Calculated properties

gaseous Te(SH)2, name: bis(sulfanyl)tellurium by ωB97X-D3(BJ) -> zero-point energy 0.535 eV, lowest harmonic wavenumber 137 cm-1, highest harmonic wavenumber 2746 cm-1